Calculated properties

Formula & Space group & System & Method & Remark & Calculated band gap [eV] \\
\hline
rhombohedral double perovskite BiBa$_2$SbO$_6$ & - & - & DFT-PBEsol & - & 1.8 \\
B2 TiAu & Pm-3m & - & HSEsol & - & 0.0 \\
WCl$_3$Br & #12 & under 2 GPa & PBE0 & - & 1.7 \\
molybdenum tantalum vanadium selenide (Mo$_2$TaVSe$_8$) & #25 & - & r2SCAN+D3(BJ) & - & 0.0 \\
Fe2ZnAl & I4/mmm & no spin & HSE12 & - & 0.0 \\
Ni$_2$TeSe$_6$ & #162 & - & TM & doubtful: it relaxed to a cell whose proportions differ from the given one's by over 8% & 0.0 \\
BaSrAl4S8 & C222 & - & SG4 & - & 3.8 \\
Ba2MnGa2O6 & R-3m & at 5 GPa & DFT-HSE06 & - & 0.7 \\
palladium cobalt nickel germanide (PdCo$_3$Ni$_4$Ge$_4$) & #156 & - & DFT-PBEsol & - & 0.0 \\
tantalum molybdenum selenide (TaMo$_3$Se$_8$) & #187 & +1.6% isotropic strain within the (0001) plane & DFT (LDA) & - & 0.0 \\
strontium iridium oxide (Sr$_6$IrO) & #162 & - & HISS & - & 0.0 \\
Mn-Fe-Ni-Ga compound MnFeNi$_4$Ga$_2$ & #123 & uniaxial strain ε = +3% along [001] & DFT-HSE06 & doubtful: it relaxed to a cell whose proportions differ from the given one's by over 8% & 0.0 \\